Computed values

## monoclinic HfO2 (P21/c), Mn on Hf's site, net spin 5 μB at charge +2 and 4 μB at charge +1
HISS + one-dimensional multiphonon theory with HSE06 coupling results
remark: the spin is unsure; the host also self-traps holes; such values missed their lab check badly, and real capture can be far faster
direct multiphonon capture cross-section at 300 K (hole capture at charge +1): 1.9e-17 cm²